First-principles data

Calculations on an O atom (bonded to 1 In, 1 Ga and 2 Zn; to 2 In, 1 Ga and 1 Zn without the defect; 3.43 Å from the defect) at an O vacancy (charge +2; the missing O was bonded to 1 In, 1 Ga and 1 Zn; nearest metals Ga at 2.0 Å, Zn at 2.1 Å, In at 2.3 Å, Ga at 2.6 Å and Ga at 3.3 Å) in a-InGaZnO$_{4}$ at a low density of 5.53 g/cm³ with r2SCAN (remark: not checked against measurements; a learned potential made the glass; includes a lasting rearrangement of the glass; without the cell's charged background, about 0.2 eV higher per unit of positive charge; with the core hole its sign may differ) yield an initial-state O 1s binding-energy shift (relative to its element's mean in the defect-free film) of 0.28 eV and an initial-state O 1s binding-energy shift (relative to the same atom without the defect) of 0.00 eV.